PET-OMat-S (machine-learned potential) gives W7Ta (space group #10) an enthalpy of formation of -0.04 eV atom⁻¹.